1. InAlZr8 (P4/m): HSE longitudinal speed of sound in a polycrystal 4.850 km/s, transverse speed of sound in a polycrystal 2.590 km/s, elastic Debye temperature 306.2 K
2. Sr2BaSi6 (R-3): r²SCAN longitudinal speed of sound in a polycrystal 5.488 km/s, transverse speed of sound in a polycrystal 3.252 km/s, elastic Debye temperature 370.6 K
3. CuCa3Sr (Pm-3m): BEEF-vdW longitudinal speed of sound in a polycrystal 3.902 km/s, transverse speed of sound in a polycrystal 2.269 km/s, elastic Debye temperature 219.8 K
4. GaAlTl4La6 (C2/m): GGA-PBEsol (remark: doubtful: it relaxed to a cell whose proportions differ from the given one's by over 8%) longitudinal speed of sound in a polycrystal 3.106 km/s, transverse speed of sound in a polycrystal 1.517 km/s, elastic Debye temperature 165.4 K
5. VAg3Te4 (P-43m): PET-OMat-S (machine-learned potential) longitudinal speed of sound in a polycrystal 2.569 km/s, transverse speed of sound in a polycrystal 1.551 km/s, elastic Debye temperature 156.8 K
6. GaIrTaLi (F-43m): PET-OMat-S (machine-learned potential) longitudinal speed of sound in a polycrystal 4.804 km/s, transverse speed of sound in a polycrystal 2.573 km/s, elastic Debye temperature 350.4 K
7. Li4HF3 (Pm-3m): PET-MAD-S 1.6 (machine-learned potential) longitudinal speed of sound in a polycrystal 7.735 km/s, transverse speed of sound in a polycrystal 4.844 km/s, elastic Debye temperature 794.9 K
8. Al5P2SbAs2 (C2): PET-MAD-S 1.6 (machine-learned potential) longitudinal speed of sound in a polycrystal 5.970 km/s, transverse speed of sound in a polycrystal 3.441 km/s, elastic Debye temperature 399.4 K